Calculated properties

With r²SCAN, we obtain for the (201) surface plane of monoclinic MoTaC (C2/m) a surface energy of 3.0 J/m2.